formula  symmetry  case  theory  remark  result
monoclinic cesium yttrium pyrophosphate (CsYP2O7)  P2_1/c, monoclinic  (010) surface, terminated by O over O, O and O, from the bulk band edges  r2SCAN  -  electron affinity 1.5 eV
monoclinic lanthanum zinc pentaborate (LaZnB5O10)  P2_1/c, monoclinic  (10-2) surface, terminated by LaO over BO  r2SCAN  -  outer atoms move out from slab middle (La) -0.28 Å; outer atoms move out from slab middle (O) -0.13 Å
alpha-quartz germania  -  F incorporated on the O sublattice next to Y incorporated on the Ge sublattice (FO–YGe)  PBE0  -  transition level above valence band (+1/0) 1.63 eV; transition level above valence band (0/-2) 5.52 eV
SrNiC2  Amm2  (102) surface, ending in Ni over Sr, from the bulk band edges  r2SCAN  -  ionization energy 3.0 eV
tetragonal AuCa5Pt4(001) slab  P4/mmm, tetragonal  terminated by a half-occupied layer of Au over Ca  r2SCAN  -  outer atoms move out from slab middle (Au) -0.16 Å
tetragonal MgRuSn4(001) slab  I4/mcm, tetragonal  terminated by a half-occupied layer of Mg over 2 Sn  r2SCAN  -  tensile surface stress averaged over directions 0.5 N/m
cubic Hg3MgTe4  P-43m, cubic  Mg vacancy defect (VMg)  HSE06  further charges may be stable  transition level above valence band (+3/+2) 0.00 eV; transition level below conduction band (+3/+2) 0.77 eV; transition level above valence band (+2/0) 0.21 eV; transition level below conduction band (+2/0) 0.56 eV; transition level above valence band (0/-2) 0.42 eV; transition level below conduction band (0/-2) 0.34 eV
rhombohedral La2MgNiO6  R-3, rhombohedral  O vacancy defect (VO)  r²SCAN with HSE06 band edges  further charges may be stable  emission width at 300 K (electron capture at charge +2) 0.52 eV
sinoite (disilicon dinitride oxide)  -  Al incorporated on the Si sublattice next to B incorporated on the Si sublattice (AlSi–BSi)  PBE0  -  transition level above valence band (+1/0) 0.45 eV; transition level above valence band (0/-1) 1.34 eV; transition level above valence band (-1/-2) 2.52 eV
rhombohedral Cd2HgO3  R-3m, rhombohedral  Tb incorporated on the Hg sublattice (TbHg), in equilibrium with the competing phases the host would decompose into  r²SCAN with HSE06 band edges  further charges may be stable  formation energy with Fermi level in mid gap 3.64 eV
orthorhombic MgS3Zn2  Imm2, orthorhombic  Eu incorporated on the Zn sublattice (EuZn)  r²SCAN with HSE06 band edges  -  zero phonon line (electron capture at charge +1) 2.62 eV; relaxation energy (electron capture at charge +1) 0.24 eV; mean phonon energy (electron capture at charge +1) 37 meV; lower bound on the Huang Rhys factor (electron capture at charge +1) 6.5; classical barrier to nonradiative capture (electron capture at charge +1) 5.82 eV; emission peak if radiative (electron capture at charge +1) 2.37 eV
NbVP  Pnma  Nb and V on each other's sites, charge: 0  r2SCAN  -  energy to exchange two nearby atoms 1.09 eV
monoclinic B4Br23Tb16(001) slab  C2/m, monoclinic  terminated by Br (out of 3 Br) over 2 Br (out of 3 Br) and 2 Tb  r²SCAN+rVV10  -  outer atoms move out from slab middle (Br) -0.01 Å
Ba3Nb2O2(PO4)4  P-1  O vacancy, site 2i at 0.05 0.19 0.22  r²SCAN with HSE06 band edges  further charges may be stable  transition level above valence band (+2/+1) 3.00 eV; transition level below conduction band (+2/+1) 1.90 eV; transition level above valence band (+1/0) 3.71 eV; transition level below conduction band (+1/0) 1.18 eV; transition level above valence band (0/-1) 4.12 eV; transition level below conduction band (0/-1) 0.77 eV
orthorhombic BrGaS  Pca2_1, orthorhombic  -  r²SCAN+rVV10  -  exfoliation energy 12.8 meV/Å²; exfoliation energy 41 meV/atom; layer ionisation energy 7.53 eV; layer electron affinity 3.90 eV; layer thickness between outermost nuclei 5.94 Å
tetragonal zircon BiVO4  I41/amd  (101) surface, ending in Bi over 2 O, from the bulk band edges  r2SCAN  -  ionization energy 6.1 eV